DFT results

## FrCrSe2 in #160
r²SCAN results
V/N: 27.3 A^3/atom

## TaV5CrGa in #25
HSE06 results
V/N: 13.6 A^3/atom

## Ag4Cu in #129
EAM (force field) results
V/N: 16.0 A^3/atom

## Ti2Fe3Pt4 in #12
EAM (force field) results
V/N: 14.0 A^3/atom